We ran HSE on PtCd4 in I4/m and found that its volume is 19.2 Å³ per atom.